Rb2GdGaSi4O12 (space group C2/c) / DFT-r2SCAN / mean Gd spin moment together with the spin it induces in its surroundings 7 μ_B
CaMoF6 (space group C2/m) / r2SCAN+U / average atomic basin volume of calcium from Bader analysis 12.0 Å3 / average atomic basin volume of molybdenum from Bader analysis 10.5 Å3 / average atomic basin volume of fluorine from Bader analysis 17.2 Å3
C2H12BI3N2 (space group P21/m) / r2SCAN+rVV10 / C11 15.9 GPa / C12 4.8 GPa / C13 8.3 GPa / C22 26.6 GPa / C23 5.3 GPa / C33 24.9 GPa
RbKTiCl6 (space group P312) / DFT-HSE06 / calculated smallest direct gap 3.70 eV / bandgap calculated with spin–orbit coupling (SOC) 3.66 eV
NbRuIr2 (space group P4/mmm) / DFT-r2SCAN (remark: metallic, and in good metals electrons carry most of the heat) / electronic thermal conductivity from the Wiedemann–Franz law at 300 K 72 W m-1 K-1 / B/G 1.74 / vl 5.91 km s⁻¹ / shear-wave speed cs 3.37 km s⁻¹ / Debye sound velocity vD 3.75 km s⁻¹ / TD 455 K / κL,min 1.2 W m-1 K-1
Y4MnOS6 (space group P63mc) / r2SCAN shifted to the HSE06 gap / n⊥c (λ = 589 nm) 2.60 / real part of the refractive index for E ∥ c at 589 nm 2.66
MoTe2 (space group C2/m) / r2SCAN+rVV10 / C11 27.6 GPa / C12 22.7 GPa / C13 23.3 GPa / C22 104 GPa / C23 42.8 GPa / C33 136 GPa
CuCoV4O12 (space group P1) / r2SCAN+U / heat of formation -2.1 eV atom⁻¹
La2B5 (space group C2/c) / DFT-r2SCAN / ρλ product along the least favorable axis 51.3 ×10⁻¹⁶ Ω m² / transport spin polarisation 15 %
K3AsSe3 (space group P213) / r2SCAN+rVV10 / shear elastic modulus 8.9 GPa / elastic modulus (E) 22.7 GPa / negative ratio of transverse to axial strain 0.27 / crystallographic density Dx 3.19 g/cm^3 / modulus of hydrostatic compression 16.8 GPa / Ranganathan–Ostoja-Starzewski anisotropy index 0.00
PbSe3 (space group Pnma) / r2SCAN+rVV10 / B/G 2.98 / vl 2.45 km s⁻¹ / shear-wave speed cs 1.18 km s⁻¹ / Debye sound velocity vD 1.32 km s⁻¹ / TD 129 K / κL,min 0.29 W m-1 K-1
SrCaAl (space group C2/m) / DFT-r2SCAN / B0 23 GPa